formula; space group; case; method; remark; result; measured
Nb4W2Ta3Mo; Amm2, No. 38; -; r2SCAN; -; "DOS near E_F (about ±0.4 eV) 0.903 states/eV per atom; E_mix (ref. Nb2WMo2 and Nb2WTa2, both Fmm2) -24.31 meV/atom"; -
BeZnSe2; R3m, No. 160; Vac_Zn^× center, 28-atom cell; r2SCAN; doubtful; "total spin moment per cell 0.154 μB; max. atomic spin moment m_s 0.060 μB"; -
(1 0 0) Au5Ag surface; C2/m, No. 12; 14.3 Å film; EAM (force field); -; surface energy σ 1.00 J m-2; -
Cd2As3I; C2/c; (001) surface, 15.6 Å film; revPBE; -; theoretical energy band gap 0.00 eV; -
B6P; R-3m; neutral B vacancy (next to 5 B and 1 P), 28-atom cell, P-rich; PW91; doubtful: it includes the strain energy of another functional's geometry; energy of formation 4.48 eV; -
SrNi2As2; I4/mmm; under +1.2% of biaxial strain in the (001) plane (on the ordered crystal's own axes); PBE; -; DOS near E_F (about ±0.4 eV) 0.627 states/eV per atom; -
(11-20) Hg2SSe surface; P3m1, No. 156; 6.5 Å film; PBEsol+D3; -; surface energy σ 0.41 J m-2; -
(0 1 0) SnSiO4 surface; Cmmm, No. 65; 9.8 Å film; PBEsol+D3; doubtful: it includes the strain energy of another functional's geometry; surface energy σ 1.58 J m-2; -
In2GaAs3; Imm2, No. 44; -; PBEsol; -; cell volume per atom 26.3 Å³ per atom; -
Zr2NbMoN4; Pmm2, No. 25; H_i^× center, 32-atom cell; LDA; -; maximum atomic displacement in the host lattice 0.056 Å; -
rhombohedral Ca3SiO5; -; N_O center (site 6 of 9), 1 in 15; LDA; doubtful: it includes the strain energy of another functional's geometry; substitution energy 5.74 eV; -
2H-SnS2; -; 2D form, 3 layers; revTPSS; -; conduction band minimum below the vacuum level 5.17 eV; SnS2 (P-3m1): electron affinity = 4.16 eV (single crystal, 300 K, slight surface contamination, possible band bending, XPS and IPES)
ZrWCS; P-6m2, No. 187; O_S center (next to 6 Zr), 1 in 8; PBEsol; -; substitution energy -1.32 eV; -
Be2BrCl3; Cm, No. 8; -; r2SCAN+rVV10; -; direction-averaged hole mass m_h (harmonic mean) 3.491 mₑ; -
Bi2OS2; P4/nmm, No. 129; 2D form, 2 layers; LDA; -; energy of cleavage 0.62 J m-2; -
(1 0 0) Ge2Si surface; I-4m2, No. 119; 8.0 Å film, hydrogen-capped; PBE; -; excess energy per unit surface area vs. the bulk and free H2 molecules 0.272 J m-2; -
(11-20) In4AlP3As2 surface; R3m, No. 160; 8.2 Å film; PET-OMat-S (machine-learned potential); -; surface energy σ 0.50 J m-2; -
NbWC2; P4/mmm; -; PET-MAD-S 1.6 (machine-learned potential); -; "Hill-averaged shear modulus G_H 132.6 GPa; E_Hill 345.6 GPa; E_mix (ref. NbC and WC, both Fm-3m) -6.288 meV/atom"; -
Li3NbS4; P-43m, No. 215; Ag_Li center, 1 in 12; LDA; -; substitution energy 1.71 eV; -
TiMo3N4; P-6m2, No. 187; -; PET-OMAD-S (machine-learned potential); -; "C44 213.8 GPa; Poisson's ratio (Voigt–Reuss–Hill average) 0.235"; -
Mg2Zn2Sn3GeO12; R3, No. 146; -; rigid-ion Morse (force field); -; "Hill-averaged shear modulus G_H 67.64 GPa; E_Hill 177.6 GPa; C11 305.8 GPa; C12 124.7 GPa; C13 83.27 GPa; C33 244.6 GPa"; -
CaN2; -; (100) surface slab, about 9 Å thick, with Sr for the outermost Ca; PBE+D3; -; theoretical energy band gap 0.00 eV; -
InGa2N3; P3m1, No. 156; Ge_Ga center (site 2 of 4), 1 in 12; PBE; doubtful: it includes the strain energy of another functional's geometry; substitution energy 1.19 eV; -
SrCu2N2; P2/m; (110) surface, 5.0 Å film; PBEsol; -; "average distance from each atom to its closest neighbor 1.977 Å; film thickness measured between the outermost atomic centers 3.307 Å; smallest interatomic separation 1.820 Å"; -
Fe5Ni; Cmmm, No. 65; -; PBE; -; magnetic moment per atom 2.30 μB per atom; -
(11-20) MoN surface; P63/mmc, No. 194; 5.7 Å film; vdW-DF-cx; doubtful: it includes the strain energy of another functional's geometry; surface energy σ 2.92 J m-2; -
Pt2Cd3Ga; Pn-3m, No. 224; -; PBEsol; -; formation energy per atom -0.23 eV atom⁻¹; -
TiZr; -; (100) surface slab, about 8 Å thick ({11-20} on the underlying hexagonal axes), with Ga for the outermost Ti; PBEsol; -; "average distance from each atom to its closest neighbor 2.843 Å; distance between the outermost atomic planes 5.983 Å; d_NN between a substituted site and the rest of the film 2.764 Å"; -
Pt2Co2Ga3Al3; Pm, No. 6; -; LDA; -; formation energy per atom -0.62 eV atom⁻¹; -
BN; P-6m2; sheet, 3 layers; PBEsol; -; electron effective mass 0.52 mₑ; -
MgV2O6; Amm2, No. 38; Va_O^× center (2-fold site), 36-atom cell; r2SCAN; doubtful; theoretical widest gap in the density of states around E_F 1.383 eV; -
HfSi3O8; C2; N substituting for O (site 1 of 4), 1 in 16; PBEsol; -; "theoretical widest gap in the density of states around E_F 3.586 eV; theoretical ε(lowest unoccupied) − ε(highest occupied) 0.628 eV"; -